1. SrRuO3/t-PbTiO3 (P4mm)/SrRuO3 (001) junction with RuO2-terminated electrodes at zero bias (short circuit), ferroelectric thickness 17 cation layers, PbO terminal planes, -1% strain along both in-plane axes, cubic perovskite SrRuO3 contacts strained to match the film, ideally abrupt interfaces, one domain: HSE06 band edges on the r2SCAN+rVV10 line-up (remark: this method missed its lab check; sensitive to spin; carriers spilled into the film in r2SCAN+rVV10, so barriers and fields reflect a pinned band edge, not the interface) E_C − E_F at the interface that the polarisation points away from 1.92 eV, φ_Bn at the interface where P points from the film into the electrode 0.38 eV, p-type Schottky barrier with polarisation pointing away from the interface 0.99 eV, Φ_p (P pointing toward the interface) 2.53 eV
2. short-circuited Ru(0001)/Hf0.5Zr0.5O2(111)/Ru(0001) capacitor with a polar Pca2_1 film, 6 cation planes thick, ordered alloy, hcp Ru strained to fit the film, abrupt single-domain model, polarization counted from cubic fluorite, with Y in place of all the outermost cations and 1/2 O removed for each outermost cation at its top interface, polarized away from the top interface: r2SCAN+rVV10 (remark: the same calculation in HSE06 missed its lab check) E_C − E_F at the interface that the polarisation points away from 2.54 eV, φ_Bn at the interface where P points from the film into the electrode 2.00 eV, p-type Schottky barrier with polarisation pointing away from the interface 2.04 eV, Φ_p (P pointing toward the interface) 2.58 eV
3. a shorted capacitor of polar (Pca21) Hf0.5Zr0.5O2 (001) between Mo(110) electrodes, 8 cation planes thick, ordered alloy, bcc Mo strained to fit the film, abrupt single-domain model, polarization counted from cubic fluorite, with 1/2 O added and 1/2 H added for each outermost cation at its top interface, polarized toward the top interface: RPBE on r2SCAN+rVV10 geometries (remark: the same calculation in HSE06 missed its lab check) E_C − E_F at the interface that the polarisation points away from 1.43 eV, φ_Bn at the interface where P points from the film into the electrode 1.33 eV, p-type Schottky barrier with polarisation pointing away from the interface 2.73 eV, Φ_p (P pointing toward the interface) 2.82 eV
4. short-circuited W(110)/Hf0.5Zr0.5O2(001)/W(110) capacitor with a polar Pca2_1 film, abrupt-interface single-domain slab with 8 cation planes, ordered cation arrangement, -2% equibiaxial strain, film lattice imposed in plane on bcc W, zero of polarization at cubic fluorite: PBEsol with a finer k-mesh on r2SCAN+rVV10 geometries (remark: the same calculation in HSE06 missed its lab check) E_C − E_F at the interface that the polarisation points away from 1.41 eV, φ_Bn at the interface where P points from the film into the electrode 1.59 eV, p-type Schottky barrier with polarisation pointing away from the interface 2.62 eV, Φ_p (P pointing toward the interface) 2.45 eV
5. Pt(111)/w-Al0.67Sc0.33N(0001)/Pt(111) capacitor in short circuit, 8 cation planes thick, ordered alloy with zigzag chains of the rarer cation, fcc Pt strained to fit the film, abrupt single-domain model, with 1/3 N added for each outermost cation at its top interface, polarized away from the top interface: spin-polarized r2SCAN+rVV10 on geometries relaxed without spin (remark: the same calculation in HSE06 missed its lab check) E_C − E_F at the interface that the polarisation points away from 2.26 eV, φ_Bn at the interface where P points from the film into the electrode 2.13 eV, p-type Schottky barrier with polarisation pointing away from the interface 1.02 eV, Φ_p (P pointing toward the interface) 1.16 eV